Simulation summary

bare Ru(0001) slab, reaction [C4H10O3Si]H* + HfCp(NMe2)3 → [C4H10O3Si]Hf(C5H5)(NMe2)2* + HNMe2 (HfCp(NMe2)3 = (cyclopentadienyl)tris(dimethylamido)hafnium) at a full inhibitor layer of butyltrihydroxysilane (bound by Si(nBu)(OH)3 → SiC4H11O3* + ½ H2; 5.1 per nm²), less one molecule per cell,, supercell area 1.57 nm², p_gas = 10 Pa
functional: transition-state theory on rev-vdW-DF2//r2SCAN+rVV10
remark: not checked against measurements; an unconfirmed saddle; the reference layer relaxed to a lower form; with estimated vibrations
Arrhenius activation energy for reaction from the adsorbed state (250 °C): 1.32 eV
log10(k/s⁻¹) from the adsorbed state at 250 °C: -4.4
log10 of the reaction probability at 250 °C: -18.7

bare TiN(100) slab, reaction Ru(tmm)(CO)3 → Ru(tmm)(CO)2* + CO* (Ru(tmm)(CO)3 = tricarbonyl(trimethylenemethane)ruthenium) at a full inhibitor layer of 1,2-ethanedithiol (bound by ethanedithiol → C2H5S2* + ½ H2; 3.4 per nm²), lateral cell area: 1.78 nm²
functional: r2SCAN+rVV10
remark: an unconfirmed saddle; the reference layer relaxed to a lower form
Bader charge of the reacting Ti atom at the transition state: 1.87 e
Bader charge of the reacting Ru atom at the transition state: 0.85 e
Bader charge of the reacting C atom at the transition state: 1.08 e

a-HfO2 (6.7 OH/nm²), dimethylbis(methylcyclopentadienyl)hafnium adsorbed on a full inhibitor layer of acetylacetone (enol) (bound by Hacac + OH* → C5H7O2* + H2O; 3.3 per nm²), lateral cell area: 1.19 nm²
functional: transition-state theory on rev-vdW-DF2//r2SCAN+rVV10
remark: not checked against measurements; one patch of a glass that a learned potential made; with estimated vibrations
log10(k_des/s⁻¹) for molecular desorption at 150 °C: 12.1

amorphous SiO2 with a methylated surface, used as a model of SiOCH, having 2.8 Si-CH3 and 1.4 OH per square nanometer, tricarbonyl(trimethylenemethane)ruthenium adsorbed on a full inhibitor layer of (tert-butyl)(dimethylamino)dimethylsilane (bound by SiMe2(tBu)(NMe2) + H* → SiC6H15* + C2H7N; 0.7 per nm²), supercell area 1.45 nm², p_gas = 10 Pa
functional: transition-state theory on rev-vdW-DF2//r2SCAN+rVV10
remark: not checked against measurements; one patch of a glass that a learned potential made; the slab may have a lower form; with estimated vibrations
common logarithm of the fraction of sites occupied by the intact molecule at equilibrium at 250 °C, disregarding reactions: -9.5

W(110) with a (2×1) overlayer of 0.5 ML O in threefold hollow sites, Mo(CO)6 adsorbed, lateral cell area: 1.13 nm²
functional: transition-state theory on rev-vdW-DF2//r2SCAN+rVV10
remark: not checked against measurements; a bond of the adsorbed molecule is much longer than in the gas
molecular desorption activation energy from the local Arrhenius slope at 250 °C: 0.68 eV
log10(k_des/s⁻¹) for molecular desorption at 150 °C: 10.8
log10(k_des/s⁻¹) for molecular desorption at 250 °C: 12.3

bare Cu(111) slab, reaction Si(NCO)4 → Si(NCO)3* + NCO* at a full inhibitor layer of aniline (bound by aniline → C6H6N* + ½ H2; 5.4 per nm²), supercell area 1.48 nm², p_gas = 10 Pa
functional: transition-state theory on optB88-vdW//r2SCAN+rVV10
remark: not checked against measurements; a surface atom is drawn up, over an unknown barrier; from a constrained structure, not a true saddle; its electronic state is in doubt; the final products' energy is unknown; with estimated vibrations
base-10 logarithm of the per-site net rate in s⁻¹ at 150 °C, assuming no competing reactions: -33.3
base-10 logarithm of the per-site net rate in s⁻¹ at 250 °C, assuming no competing reactions: -27.3
base-10 logarithm of the per-site net rate in s⁻¹ at 350 °C, assuming no competing reactions: -23.3